First-principles data

The initial uptake of (cyclopentadienyl)tris(dimethylamido)hafnium after the inhibitor acetylacetone (enol) (100 Pa; a full layer wherever it stays) on bare Cu(111) versus amorphous HfO2 with 6.7 OH per nm² (precursor at 10 Pa) was studied in transition-state theory on optB88-vdW//r²SCAN+rVV10 (no better than guessing on published processes) (remark: r2SCAN+rVV10 missed its lab check on sticking probabilities; first steps on ideal surfaces, not a film's selectivity; one patch of a glass that a learned potential made; this approach missed its lab check on selectivity; uptake on Cu(111) is rough; uptake on HfO2 is rough), where its log10 of the Cu(111)/HfO₂ uptake rate ratio at 150 °C equals 25.3, its log10 of the Cu(111)/HfO₂ uptake rate ratio at 250 °C equals 21.9 and its log10 of the Cu(111)/HfO₂ uptake rate ratio at 350 °C equals 19.2.